DFT results

HSE06 ΔSCF gives an Al atom (bonded to 3 N at 1.76 to 1.89 Å; 2.2 Å from the defect's centre; 1.1 Å into the Al0.25Ga0.75N from the interface at the N face (000-1) of Al0.25Ga0.75N) at an N vacancy (charge +1; 3.3 Å into the Al0.25Ga0.75N from the interface at the N face (000-1) of Al0.25Ga0.75N) in a stack of Si3N4 on the polar planes of Al0.25Ga0.75N (remark: atoms' shifts narrowly missed their lab check; one small model of the interface; the frozen core made Al's shifts 12% off in test molecules) a defect-induced shift in the Al 2p binding energy of the same atom of 1.01 eV. r²SCAN ΔSCF gives the aluminum-lanthanum pair (Al(Hf)–La(Hf)) in monoclinic hafnium dioxide (space group P2_1/c, monoclinic) (charge -2, atom: Al with 6 O at 1.83 to 2.15 Å, part of the defect) (remark: such values missed their lab check, which had only other elements) an Al 2p core-level binding energy shift relative to substitutional Al on the Hf site in charge state -1 of -0.47 eV, an Al 2p BE shift due to initial-state effects, relative to the Al-on-Hf defect at q = -1 of -0.48 eV and a core-hole screening contribution to the Al 2p binding-energy shift with respect to substitutional Al_Hf with charge -1 of 0.01 eV. PBEsol ΔSCF on HSE06 geometries predicts that an Al atom (bonded to 5 O at 1.79 to 1.98 Å; 3.4 Å from the defect's centre; 2.9 Å into the amorphous Al2O3 from the interface) at a Ge dangling bond (backed by three Ge) (charge +1; 0.3 Å into the Ge from the interface) in a stack of Ge(001)–Al2O3 interface (remark: atoms' shifts narrowly missed their lab check; one small model of the interface; includes a wider rearrangement of the stack; the frozen core made Al's shifts 12% off in test molecules) has a defect-induced shift in the Al 2p binding energy of the same atom of 0.95 eV, an initial-state Al 2p binding energy shift relative to the same atom in the defect-free structure of 1.11 eV and a core-hole screening contribution to the Al 2p shift with respect to the same atom in the absence of the defect of -0.16 eV. HSE06 ΔSCF on r²SCAN geometries predicts that the aluminum-strontium pair (Al(Hf)–Sr(Hf)) in HZO (HfZrO4) (space group Pc, monoclinic) (polar orthorhombic phase, Hf and Zr in alternate (001) planes, charge -3, atom: Al with 5 O at 1.82 to 2.18 Å, part of the defect) (remark: such values missed their lab check, which had only other elements) has an Al 2p core-level binding energy shift relative to substitutional Al on the Hf site in charge state -1 of -0.48 eV. PBEsol ΔSCF on r²SCAN geometries gives the calcium-sulfur pair (Ca(Al)–S(N)) in aluminum nitride (AlN) (charge 0, atom: Al with 3 N at 1.85 to 1.87 Å and 1 S at 2.18 Å, 2.2 Å from the defect) (remark: such values missed their lab check, which had only other elements) an Al 2p binding energy shift with respect to the pristine bulk of 0.25 eV. r²SCAN ΔSCF gives the aluminum-vacancy pair (Al(Y)–V(O)) in cubic yttrium(III) oxide (charge +2, on the Y site with 6 O at 2.25 to 2.33 Å, atom: Al with 4 O at 1.82 to 1.85 Å, part of the defect) (remark: such values missed their lab check, which had only other elements) an Al 2p core-level binding energy shift relative to substitutional Al on the Y site in charge state 0 of 0.46 eV, an Al 2p BE shift due to initial-state effects, relative to the Al-on-Y defect at q = 0 of 0.44 eV and a core-hole screening contribution to the Al 2p binding-energy shift with respect to substitutional Al_Y with charge 0 of 0.02 eV. LAK ΔSCF on r²SCAN geometries gives an Al atom (bonded to 5 O at 1.75 to 1.99 Å; bonded to the added O; 3.8 Å into the amorphous Al2O3 from the electrode's outer plane) at interstitial O (2.0 Å into the amorphous Al2O3 from the electrode's outer plane) in a stack of amorphous Al2O3 between TaN(001) electrodes with 4.8 more O per nm² (remark: atoms' shifts narrowly missed their lab check; one small model of the interface; the stack has a lower, rebuilt form; includes a wider rearrangement of the stack; atoms move off their sites; the shift's zero is unsure by a few tenths of an eV; the frozen core made Al's shifts 12% off in test molecules) an Al 2p binding energy shift with respect to the average in defect-free amorphous Al2O3 at 3–5.5 Å from the metal of -0.78 eV. PBEsol ΔSCF on r²SCAN geometries gives the nitrogen-silicon pair (N(O)–Si(Al)) in alpha-aluminium oxide (space group R-3c, rhombohedral) (charge -2, atom: Al with 5 O at 1.77 to 2.13 Å and 1 N at 1.91 Å, 1.9 Å from the defect) (remark: such values missed their lab check, which had only other elements) an Al 2p binding energy shift with respect to the pristine bulk of -1.35 eV. r²SCAN ΔSCF on HSE06 geometries predicts that an Al atom (bonded to 4 O at 1.73 to 1.85 Å; 2.3 Å from the defect's centre; 3.6 Å into the amorphous Al2O3 from the interface) at an O vacancy (charge 0; 5.2 Å into the amorphous Al2O3 from the interface) in a stack of amorphous Al2O3/amorphous SiO2 heterostructure (remark: atoms' shifts narrowly missed their lab check; one small model of the interface; the frozen core made Al's shifts 12% off in test molecules) has a ΔBE(Al 2p) vs. the interior mean of defect-free amorphous Al2O3 of -0.04 eV. PBEsol ΔSCF on r²SCAN geometries gives an Al atom (bonded to 6 O at 1.76 to 2.17 Å; bonded to the added O; 3.6 Å into the amorphous Al2O3 from the electrode's outer plane) at interstitial O (1.4 Å outside the electrode's outer plane) in a stack of W(110)/amorphous Al2O3/W(110) with an excess of 6.2 O atoms nm⁻² (remark: atoms' shifts narrowly missed their lab check; one small model of the interface; the stack has a lower, rebuilt form; the frozen core made Al's shifts 12% off in test molecules) a defect-induced shift in the Al 2p binding energy of the same atom of -0.12 eV, an initial-state Al 2p binding energy shift relative to the same atom in the defect-free structure of -0.10 eV and a core-hole screening contribution to the Al 2p shift with respect to the same atom in the absence of the defect of -0.02 eV. HSE06 ΔSCF gives an Al atom (bonded to 3 N at 1.86 Å; 2.1 Å from the defect's centre; 0.9 Å into the Al0.25Ga0.75N from the interface at the N face (000-1) of GaN) at an N vacancy (charge +1; 1.6 Å into the Al0.25Ga0.75N from the interface at the N face (000-1) of GaN) in a stack of coherently strained Al0.25Ga0.75N on GaN(0001) (remark: atoms' shifts narrowly missed their lab check; one small model of the interface; the alloy is an ordered stand-in; the frozen core made Al's shifts 12% off in test molecules) a ΔBE(Al 2p) vs. the interior average of defect-free Al0.25Ga0.75N of 0.81 eV. PBEsol ΔSCF on HSE06 geometries predicts that an Al atom (bonded to 5 O at 1.78 to 1.96 Å; bonded to the added O; 1.7 Å into the amorphous Al2O3 from the interface at the Ga face (0001) of Al0.25Ga0.75N) at a Ga dangling bond (backed by three N) with added OH (charge 0; 0.3 Å into the amorphous Al2O3 from the interface at the Ga face (0001) of Al0.25Ga0.75N) in a stack of Al2O3 on Al0.25Ga0.75N(0001) (remark: atoms' shifts narrowly missed their lab check; one small model of the interface; the glass has partly ordered; the frozen core made Al's shifts 12% off in test molecules) has a defect-induced shift in the Al 2p binding energy of the same atom of -0.08 eV, an initial-state Al 2p binding energy shift relative to the same atom in the defect-free structure of -0.08 eV and a core-hole screening contribution to the Al 2p shift with respect to the same atom in the absence of the defect of 0.00 eV. r²SCAN ΔSCF gives Al on Ga's site next to Zn on Ga's site in wurtzite GaN (space group P63mc) (charge -1, atom: Al with 4 N at 1.85 to 1.91 Å, part of the defect) (remark: such values missed their lab check, which had only other elements) an Al 2p core-level binding energy shift relative to substitutional Al on the Ga site in charge state 0 of -0.53 eV, an Al 2p BE shift due to initial-state effects, relative to the Al-on-Ga defect at q = 0 of -0.52 eV and a core-hole screening contribution to the Al 2p binding-energy shift with respect to substitutional Al_Ga with charge 0 of -0.01 eV. PBEsol ΔSCF on HSE06 geometries gives an Al atom (bonded to 4 O at 1.76 to 1.80 Å; 2.5 Å from the defect's centre; 1.6 Å into the amorphous Al2O3 from the interface at the N face (000-1) of GaN) at an N vacancy (charge +1; 0.9 Å into the GaN from the interface at the N face (000-1) of GaN) in a stack of Al2O3 on GaN(0001) (remark: atoms' shifts narrowly missed their lab check; one small model of the interface; the glass has partly ordered; the frozen core made Al's shifts 12% off in test molecules) a ΔBE(Al 2p) vs. the interior mean of defect-free amorphous Al2O3 of 0.85 eV, an Al 2p core-level shift in the initial-state approximation, relative to the average for atoms inside the amorphous Al2O3 in the absence of the defect of 0.95 eV and an Al 2p CLS, screening part (ref. mean line inside defect-free a-Al2O3) of -0.10 eV. r²SCAN ΔSCF on HSE06 geometries gives an Al atom (bonded to 4 O at 1.82 to 2.09 Å and 1 Zn at 2.77 Å; 1.9 Å from the defect's centre; 0.1 Å into the amorphous InGaZn4O7 from the interface) at an O vacancy (charge 0; 0.1 Å into the amorphous Al2O3 from the interface) in a stack of amorphous Al2O3/amorphous InGaZn4O7 heterostructure (remark: atoms' shifts narrowly missed their lab check; one small model of the interface; includes a wider rearrangement of the stack; the frozen core made Al's shifts 12% off in test molecules) a defect-induced shift in the Al 2p binding energy of the same atom of -0.46 eV. PBEsol ΔSCF on HSE06 geometries predicts that an Al atom (bonded to 4 O at 1.78 to 1.89 Å; 1.9 Å from the defect's centre; 2.9 Å into the amorphous Al2O3 from the interface) at an O vacancy (charge 0; 3.3 Å into the amorphous Al2O3 from the interface) in a stack of amorphous Al2O3 on amorphous In3GaZn2O8 (remark: atoms' shifts narrowly missed their lab check; one small model of the interface; the frozen core made Al's shifts 12% off in test molecules) has a ΔBE(Al 2p) vs. the interior mean of defect-free amorphous Al2O3 of -0.47 eV, an Al 2p core-level shift in the initial-state approximation, relative to the average for atoms inside the amorphous Al2O3 in the absence of the defect of 0.14 eV and an Al 2p CLS, screening part (ref. mean line inside defect-free a-Al2O3) of -0.61 eV.